{"compound": "CeOBr2", "space_group": "No. 194", "method": "r2SCAN+rVV10 shifted to the HSE06 gap", "refractive index in the long-wavelength limit": 2.49, "ion-clamped dielectric constant": 6.22, "refractive index at a wavelength of 589 nm": 3.53, "optical anisotropy Δn in the long-wavelength limit": 0.133, "589 nm birefringence": 0.458, "E_onset (direct absorption, α = 1/μm) [eV]": 2.05}
{"compound": "SnY2I2", "space_group": "No. 164", "method": "r2SCAN+rVV10", "mean Bader charge on yttrium atoms [e]": 1.75, "mean Bader charge on tin atoms [e]": -2.02, "mean Bader charge on iodine atoms [e]": -0.74}
{"compound": "ordered Cs0.5Li0.5AmO2", "space_group": "No. 63", "method": "r2SCAN", "Vzz(Cs) [×10²¹ V/m²]": 9.67, "EFG asymmetry (Cs)": 0.62, "Cs NQCC (absolute value) [MHz]": 0.802, "highest ν_NQR(Cs) [MHz]": 0.165, "Vzz(Li) [×10²¹ V/m²]": 0.22, "EFG asymmetry (Li)": 0.42}
{"compound": "Ca8Fe5Al3O20", "space_group": "P1", "method": "HSE06", "largest sphere-integrated Fe moment magnitude [μ_B]": 3.97, "largest sphere-integrated O moment magnitude [μ_B]": 0.18}